First-principles data

hexagonal ordered W0.5Mo0.5Rh3 in P-6m2; DFT-r2SCAN; mean interband ε2 from 800 to 2500 nm 46
orthorhombic SrZnAl3 in Cmcm; DFT-r2SCAN; formation energy -0.32 eV per atom
half-Heusler ZrPdPb; DFT-r2SCAN; volume 22.2 Å³ per atom
monoclinic BaSrCrAmO6 in C2/c; r2SCAN+U; sizes of spin moments (with spin-orbit coupling, Cr) 2.36 μB; sizes of spin moments (with spin-orbit coupling, Am) 3.78 μB
rhombohedral Mg2ScTi3S8 in R-3m; DFT-r2SCAN; volume 20.3 Å³ per atom
monoclinic Mg2VWO6 in P2_1/c; r2SCAN+U shifted to the HSE06 gap; calculated onset above band gap 0.30 eV; onset of direct absorption at 10 per μm 1.56 eV; direct absorption at 589 nm 5.2 per μm; efficiency of an ideal solar cell 0.5 μm thick by direct absorption 23.8 %
orthorhombic Ti3Ag2In3 in Immm; DFT-r2SCAN; nearest neighbours (Ag–In) 2.87 Å; nearest neighbours (Ti–Ag) 2.91 Å; nearest neighbours (Ti–Ti) 2.92 Å; nearest neighbours (Ti–In) 2.96 Å
Y4Mg3 in I4/mmm; DFT-r2SCAN; electrons per atom (filled shells, Y 4d) 2.2; band centre from the Fermi level (filled shells, Y 4d) -1.01 eV
tetragonal ScVRu2 in P4/mmm; DFT-r2SCAN; permittivity at 633 nm (ε1) 16; permittivity at 633 nm (ε2) 40
HfTaIr6 in P4/mmm; DFT-r2SCAN; calculated band gap with spin-orbit coupling 0.00 eV
trigonal CsSrLaBr6 in P-31c; r2SCAN+rVV10; band centre from the valence band top (filled shells, Br 4p) -0.73 eV
hexagonal Sc4AuGeC2 in P-6m2; DFT-r2SCAN; states at the Fermi level per eV per atom of its element (Sc 3d) 0.43; states at the Fermi level per eV per atom of its element (Au 5d) 0.023; states at the Fermi level per eV per atom of its element (Ge 4s) 0.017; states at the Fermi level per eV per atom of its element (Ge 4p) 0.30; states at the Fermi level per eV per atom of its element (C 2p) 0.052